Simulation summary

DFT-r2SCAN predicts that La2CuAsS5 in Cmc2_1, No. 36 has a mean Bader charge (La) of 1.90 e, a mean Bader charge (Cu) of 0.45 e, a mean Bader charge (As) of 0.88 e and a mean Bader charge (S) of -1.03 e.

r2SCAN+rVV10 gives RbK3Au2Bi2 in Pm, No. 6 a mean Bader charge (Rb) of 0.72 e, a mean Bader charge (K) of 0.75 e, a mean Bader charge (Au) of -0.70 e and a mean Bader charge (Bi) of -0.79 e.

r2SCAN+U gives Na5V3Cl12 in P-62m, No. 189 a mean Bader charge (Na) of 0.90 e, a mean Bader charge (V) of 1.58 e and a mean Bader charge (Cl) of -0.77 e.

DFT-r2SCAN gives Ca3Ag2Ga9 in Immm, No. 71 a mean Bader charge (Ca) of 1.36 e, a mean Bader charge (Ag) of -0.44 e and a mean Bader charge (Ga) of -0.36 e.

DFT-r2SCAN gives K4CdZnGe2 in C2/m, No. 12 a mean Bader charge (K) of 0.73 e, a mean Bader charge (Cd) of -0.25 e, a mean Bader charge (Zn) of -0.20 e and a mean Bader charge (Ge) of -1.23 e.

r2SCAN+rVV10 predicts that Tl3Ac2BiS6 in C2/m has a mean Bader charge (Tl) of 0.59 e, a mean Bader charge (Bi) of 1.36 e, a mean Bader charge (Ac) of 2.05 e and a mean Bader charge (S) of -1.21 e.

DFT-r2SCAN predicts that Fr2Tl3Sb in C2/c, No. 15 has a mean Bader charge (Fr) of 0.70 e, a mean Bader charge (Tl) of -0.19 e and a mean Bader charge (Sb) of -0.81 e.

DFT-r2SCAN gives Pd8Al21 in I41/a a mean Bader charge (Pd) of -3.55 e and a mean Bader charge (Al) of 1.35 e.

DFT-r2SCAN predicts that Ca2Lu2Sn2O in I4/mmm, No. 139 has a mean Bader charge (Ca) of 1.40 e, a mean Bader charge (Lu) of 1.58 e, a mean Bader charge (Sn) of -2.21 e and a mean Bader charge (O) of -1.52 e.

DFT-r2SCAN predicts that Ca12Au5N2 in C2/m has a mean Bader charge (Ca) of 1.31 e, a mean Bader charge (Au) of -2.31 e and a mean Bader charge (N) of -2.12 e.

DFT-r2SCAN gives Sr3CaNp2N6 in C2/m, No. 12 a mean Bader charge (Sr) of 1.43 e, a mean Bader charge (Ca) of 1.46 e, a mean Bader charge (Np) of 2.17 e and a mean Bader charge (N) of -1.68 e.

DFT-r2SCAN gives Ca3N4 in C2/m, No. 12 a mean Bader charge (Ca) of 1.43 e and a mean Bader charge (N) of -1.07 e.